Simulation summary

At the DFT (r2SCAN) level, the monoclinic MgSn₂F₆ (011) surface (P2₁/c, No. 14) (top layer Sn, then F) shows a surface energy of 0.30 J/m2.